Calculated properties

Calculations on Sc5Pt4Li (P4/mmm, no. 123) (-2.4% biaxial strain in the (001) plane) with vdW-DF2 yield a density of states within about 0.2 eV of the Fermi energy of 0.895 states/eV per atom.
With HSE, we obtain for zirconium monosulfide (P4/nmm, no. 129) (-2% uniaxial strain along [100]) a density of states within about 0.2 eV of the Fermi energy of 0.460 states/eV per atom and a mean Fermi velocity ⟨v_F⟩ of 6.196 10⁵ m/s.
Calculations on A15 Ti3Ir (+0.75% uniaxial strain along [110]) with PBEsol+DMFT yield a largest lasting magnetic moment of any d shell in the paramagnetic regime of 0.179 μ_B, a maximum short-time (τ = 0) d-shell moment of 1.635 μ_B and a ratio of the quasiparticle effective mass to the band mass of 1.182.
Calculations on Y2ZnMnO6 (C2/m, no. 12) (spins alternating (010) planes) with GGA-PBEsol yield a volumetric mass density of 5.997 g/cm³ and a mean NN distance of 1.964 Å.
Calculations on a sheet of Sn2GeSe6 (-0.5% biaxial strain in its plane) with PET-MAD-S 1.6 (machine-learned potential) yield a strain energy E_s of 0.581 meV/atom and a mean in-plane 2D stress (positive = tensile) of -0.461 N/m.
With PET-MAD-S 1.6+D3(BJ) (machine-learned potential), we obtain for LuHBrI (P-3m1, no. 164) a G_Hill of 21.64 GPa, a polycrystalline Young's modulus (Hill) of 53.12 GPa, a stiffness matrix element C11 of 108.1 GPa, a stiffness matrix element C12 of 25.08 GPa, a stiffness matrix element C13 of 5.86 GPa and a stiffness matrix element C33 of 41.15 GPa.
Calculations on V2IrNi2Si4 (P3m1, no. 156) (+1% uniaxial strain along [0001]) with r²SCAN yield a net magnetization of 0.21 Bohr magnetons per atom.
Calculations on GST124 (I-4m2, no. 119) with r²SCAN yield a lattice constant a of 6.078 Å, a c-axis length of 12.06 Å, a volumetric mass density of 6.164 g/cm³ and a mean NN distance of 3.008 Å. In experiments on GeSb2Te4 (stable, layered, R-3m), the density is 6.467 g/cm³ (calculated from lattice parameters).
With HSE, we obtain for 2H-WTe2 (P63/mmc) an energy at which optical absorption first reaches 10 per micrometre of 1.724 eV, an optical reflectance for 589 nm light of 40.83 %, a 589 nm refractive index of 4.349, an imaginary refractive index (589 nm) of 0.886, a 193 nm refractive index of 1.609 and an imaginary refractive index (193 nm) of 2.522.
Calculations on KNaTa2O6 (Amm2, no. 38) (+3% biaxial strain in the (001) plane) with GGA-PBEsol yield a lowest q = 0 optical phonon frequency ν_opt (minus sign if imaginary) of -201.5 cm⁻¹, a mean high-frequency relative permittivity of 5.532 and a direction-averaged n(0) of 2.352.
With PET-MAD-S 1.6 (machine-learned potential), we obtain for CaCd5As4 (P-3m1, no. 164) (remark: without LO-TO splitting) a highest-frequency Γ mode without LO–TO splitting of 196 cm⁻¹.
Calculations on LaCoGa5 (P4/mmm, no. 123) with MACE-MPA-0 (machine-learned potential) yield a stiffness matrix element C44 of 48.87 GPa, a Poisson's ratio (Hill) of 0.217, an aggregate compressional wave velocity V_P of 4.558 km/s, a polycrystalline transverse sound velocity of 2.740 km/s and a Θ_D (elastic) of 338.6 K.